Al3ClGe3Li4O12 (P-43n) / r2SCAN / energy separation between the two highest valence bands: 0.00 eV
BCl4Na (I-42m) / r2SCAN / energy separation between the two highest valence bands: 0.33 eV
Cs3RbTe2 (P-4m2) / r2SCAN+rVV10 / energy separation between the two highest valence bands: 0.00 eV
LiN3Si2 (Cmc21) / r2SCAN / energy separation between the two highest valence bands: 0.00 eV
AgAl2LiSe4 (I-4) / r2SCAN / energy separation between the two highest valence bands: 0.12 eV
Al2GeO5 (Cmcm) / r2SCAN / energy separation between the two highest valence bands: 0.00 eV
FI2Li6N (Pmmn) / r2SCAN / energy separation between the two highest valence bands: 0.00 eV
Cr2Cs3KO8 (P-3m1) / r2SCAN / energy separation between the two highest valence bands: 0.00 eV
Cs2CuSb (Cmcm) / r2SCAN+rVV10 / energy separation between the two highest valence bands: 0.39 eV
Br2Li4S (P4122) / r2SCAN / energy separation between the two highest valence bands: 0.09 eV
Au2BiCs4P (Amm2) / r2SCAN+rVV10 / energy separation between the two highest valence bands: 0.75 eV
BiNbO4 (C2/c) / r2SCAN / energy separation between the two highest valence bands: 0.08 eV
Ba9N12Nb2 (P-1) / r2SCAN / energy separation between the two highest valence bands: 0.00 eV
C9H9Cl3 (P-1) / r2SCAN+rVV10 / energy separation between the two highest valence bands: 0.01 eV
Ag2BaS2Se2Si (C2) / r2SCAN+rVV10 / energy separation between the two highest valence bands: 1.34 eV
C2HO2Br3 (C2/c) / r2SCAN+rVV10 / energy separation between the two highest valence bands: 0.00 eV
AgHgS (C2/m) / r2SCAN+rVV10 / energy separation between the two highest valence bands: 0.84 eV
C6H7ClO3 (Pnma) / r2SCAN+rVV10 / energy separation between the two highest valence bands: 0.00 eV
Cs2Li2GeS4 (P-1) / r2SCAN+rVV10 / energy separation between the two highest valence bands: 0.03 eV
BrN3Pb (Pnma) / r2SCAN / energy separation between the two highest valence bands: 0.00 eV
C8H6N2O (P21/c) / r2SCAN+rVV10 / energy separation between the two highest valence bands: 0.00 eV
H7Na5O18Se4 (P-1) / r2SCAN / energy separation between the two highest valence bands: 0.00 eV
C14H13NOS (P21) / r2SCAN+rVV10 / energy separation between the two highest valence bands: 0.00 eV
AsFrSe3 (P21) / r2SCAN+rVV10 / energy separation between the two highest valence bands: 0.03 eV